optB88-vdW//rev-vdW-DF2 gives HCOOH(ads) → CHOH(ads) + O(ads) on acetylacetonate-covered Ru(0001) (2.5 ligands/nm²) (1.59 nm² cell, acac: acetylacetonate) (remark: the same calculation in rev-vdW-DF2 missed its lab check on clean surfaces' barriers; the clean surface's cell may differ in width) a TS energy shift, covered minus clean surface, gas-referenced of 0.19 eV.
RPBE//rev-vdW-DF2 predicts that the reaction Si3H8* → SiH3SiH2* + SiH3* on Si-terminated NbSi2(10-12) precovered with 9.1 Cl per nm² (1.53 nm² cell) (remark: the layer has a lower arrangement that the search missed; the surface itself rearranges; the layer rearranges into a higher form than its reference, and a lower one may exist; the search may have missed a lower arrangement of the layer; may include a further rebuilding of the surface; getting through the layer probably has a higher barrier; only an estimate, as no saddle converged; it binds differently on the clean surface; the clean surface's value is doubtful) has a TS energy shift, covered minus clean surface, gas-referenced of 3.02 eV.
RPBE//rev-vdW-DF2 gives H2O2(ad) → 2 OH(ad) on Ir(111) (CH2CHCH2 precoverage: 2.9 nm⁻²) (1.03 nm² cell) (remark: it binds differently on the clean surface) a TS energy shift, covered minus clean surface, gas-referenced of 0.39 eV.
optB88-vdW//rev-vdW-DF2 predicts that the reaction Rh(cod)(Cp)* + O* → Rh(cyclo[CCH2CH2CHCHCH2CH2CH])(Cp)* + OH* on Rh(211) precovered with 7.9 O per nm² (1.78 nm² cell, cod: 1,5-cyclooctadiene) (remark: the same calculation in rev-vdW-DF2 missed its lab check on clean surfaces' barriers; the barrier may be too high, as the path starts above the reactants' lowest state; the surface itself rearranges; the layer rearranges into a higher form than its reference, and a lower one may exist; the clean surface's cell may differ in width) has a TS energy shift, covered minus clean surface, gas-referenced of 3.31 eV.
RPBE//rev-vdW-DF2 gives the reaction AlH(CH3)2* → AlH(CH3)* + CH3* on Al/Ni-terminated NiAl(110) precovered with 3.0 Me-amd per nm² (1.64 nm² cell, Me-amd: N,N'-dimethylacetamidinate) (remark: the barrier may be too high, as the path starts above the reactants' lowest state; the layer rearranges into a higher form than its reference, and a lower one may exist; the clean surface's cell may differ in width) a TS energy shift, covered minus clean surface, gas-referenced of 2.41 eV.
rev-vdW-DF2 gives the reaction MoCp(CO)2(NO)* + O* → MoCp(CO)(NO)* + CO2* on Mo(110) precovered with 4.6 O per nm² (1.75 nm² cell) (remark: this method missed its lab check on clean surfaces' barriers; the barrier may be too high, as the path starts above the reactants' lowest state; the clean surface's cell may differ in width; the clean surface's value is doubtful) a TS energy shift, covered minus clean surface, gas-referenced of 1.21 eV.
r2SCAN+rVV10//rev-vdW-DF2 predicts that surface Al(CH3)3 splitting into Al(CH3)2 and CH3, all adsorbed, on Al/Co-terminated CoAl(110) precovered with 6.6 Cl per nm² (0.91 nm² cell) (remark: the same calculation in rev-vdW-DF2 missed its lab check on clean surfaces' barriers; the saddle has no imaginary mode on a rigid slab; the energy of spin polarization is rev-vdW-DF2's; the layer rearranges into a higher form than its reference, and a lower one may exist; the slab's lower magnetic state isn't used; it binds differently on the clean surface; DFT didn't follow the whole path; the clean surface's value is doubtful) has a TS energy shift, covered minus clean surface, gas-referenced of 1.20 eV.
optB88-vdW//rev-vdW-DF2 gives the reaction TaF5* → TaF4* + F* on Al-terminated Al3Ta(110) precovered with 7.2 CH3 per nm² (1.4 nm² cell) (remark: the same calculation in rev-vdW-DF2 missed its lab check on clean surfaces' barriers; the layer has a lower arrangement that the search missed; the saddle has no imaginary mode on a rigid slab; the layer rearranges into a lower form than its reference) a TS energy shift, covered minus clean surface, gas-referenced of 1.98 eV.